## Zr2CoNi (P2_1/m)
r²SCAN-L results
mean density of states in a window of roughly ±0.2 eV centred on EF: 0.858 states/eV per atom

## V2MoRu (Fm-3m), in the unit cell of Nb2MoRu
r2SCAN meta-GGA results
mean density of states in a window of roughly ±0.2 eV centred on EF: 0.527 states/eV per atom

## L12 VPt3, -1% [111] uniaxial strain
HSE06 hybrid DFT results
mean density of states in a window of roughly ±0.2 eV centred on EF: 0.462 states/eV per atom
spin polarization P close to the Fermi level: 50.27 %
largest local spin magnetic moment μ_spin: 1.929 Bohr magnetons
ΔE vs. the undeformed cell: 1.423 meV/atom
σ (uniaxial, tension positive): -3.365 GPa
observed: unstrained VPt3 (phase not stated): ordered moment = 1 μB (for V, 1.7 K, atomically ordered)

## Sc4OSe3 (Cmmm), in the unit cell of Sc4CSe3
r²SCAN+D3(BJ) results
remark: doubtful: the average over energy may be far from the value at the Fermi level itself, and can even change the other way
mean density of states in a window of roughly ±0.2 eV centred on EF: 0.409 states/eV per atom

## Heusler YAu2In (Fm-3m)
SCAN results
mean density of states in a window of roughly ±0.2 eV centred on EF: 0.394 states/eV per atom
⟨vF⟩: 9.033 10⁵ m/s

## LaCoSi2 (Cmcm)
DFT-LDA results
mean density of states in a window of roughly ±0.2 eV centred on EF: 0.635 states/eV per atom
spin polarization P close to the Fermi level: 10.05 %
largest local spin magnetic moment μ_spin: 0.469 Bohr magnetons

## ScZnGaAl (Pmmm)
HISS results
mean density of states in a window of roughly ±0.2 eV centred on EF: 0.221 states/eV per atom
⟨vF⟩: 10.15 10⁵ m/s
polycrystalline shear modulus in the Voigt-Reuss-Hill approximation: 74.70 GPa
isotropic Young's modulus in the Voigt–Reuss–Hill (VRH) scheme: 175.8 GPa
polycrystalline Poisson's ratio ν (Hill average): 0.177
longitudinal wave velocity of the polycrystalline aggregate: 6.078 km s⁻¹

## IrAl3 (Cmcm)
mBEEF results
mean density of states in a window of roughly ±0.2 eV centred on EF: 0.200 states/eV per atom